formula  symmetry  case  method  average electron effective mass [mₑ]
Ga2PAs  Pm  -1.2% biaxial strain in the (010) plane  GLLB-SC  0.39